DFT (r2SCAN) run on Cu₂Ge₄La₃ in C2/m, No. 12 finished: computed Eg = 0.00 eV
DFT (r2SCAN) run on CeDy₃Na₄S₈ in R3̄m, No. 166 (remark: 4f levels left out) finished: computed Eg = 0.69 eV
hybrid DFT (HSE06) run on AtH₄P in P4/nmm, No. 129 finished: computed Eg = 4.11 eV
hybrid DFT (HSE06) run on AlC₂LiN₄ in Pbcn, No. 60 finished: computed Eg = 4.83 eV
hybrid DFT (HSE06) run on SrEuCd2Sn2 in P3m1 finished: computed Eg = 0.00 eV
hybrid DFT (HSE06) run on AlO₆Rh₂ in P4₂/mnm, No. 136 finished: computed Eg = 0.00 eV
hybrid DFT (HSE06) run on Mn₄SSe₅ in C2/m, No. 12 finished: computed Eg = 0.00 eV
hybrid DFT (HSE06) run on As₂IrLa in Cmcm, No. 63 finished: computed Eg = 0.00 eV
hybrid DFT (HSE06) run on BaAcFeO4 in I4mm finished: computed Eg = 3.66 eV
hybrid DFT (HSE06) run on AgO₂Pd in Pmna, No. 53 finished: computed Eg = 1.42 eV
r²SCAN+U run on Ac₂MoO₈Sb in P1̄, No. 2 finished: computed Eg = 2.62 eV
hybrid DFT (HSE06) run on Ag₃BiPd₄ in I4/mmm, No. 139 finished: computed Eg = 0.00 eV
hybrid DFT (HSE06) run on K2Ni3F8 in C2/m finished: computed Eg = 6.01 eV
hybrid DFT (HSE06) run on CeF₆Fr₂K in Fm3̄m, No. 225 finished: computed Eg = 3.40 eV
hybrid DFT (HSE06) run on α-tellurium monoiodide finished: computed Eg = 1.43 eV; vs observed: optical gap = 1.0 eV (α, powder, diffuse reflectance)
hybrid DFT (HSE06) run on CaFeO₁₂P₃Sn in R3c, No. 161 finished: computed Eg = 4.07 eV
DFT (r2SCAN) run on Pt2AuZn7 in P3m1 finished: computed Eg = 0.00 eV
hybrid DFT (HSE06) run on C₆H₆BrCdNO₃ in P1̄, No. 2 finished: computed Eg = 4.73 eV
hybrid DFT (HSE06) run on Pr3CBr5 in P-1 (remark: 4f levels left out) finished: computed Eg = 0.87 eV
DFT (r2SCAN) run on B₂CCeIr₂ in I4/mmm, No. 139 finished: computed Eg = 0.00 eV
hybrid DFT (HSE06) run on CaMnIn4Se8 in R3m finished: computed Eg = 0.08 eV
hybrid DFT (HSE06) run on Br₅GaTl₄ in I4/mmm, No. 139 finished: computed Eg = 2.54 eV
hybrid DFT (HSE06) run on EuI₂O₆ in C2/c, No. 15 finished: computed Eg = 0.95 eV
DFT (r2SCAN) run on NbPd4Pt2 in P1 finished: computed Eg = 0.00 eV